DFT results

Task: estimate the RPBE//rev-vdW-DF2 result for the reaction Ru(chd)* → Ru(cyclo[CH2CHCHCHCHCH])* + H* on Ru(0001) (chd: 1,3-cyclohexadiene) (remark: this method puts whole depositions too far uphill).
Answer: energy change of the surface reaction, each species adsorbed on its own 0.26 eV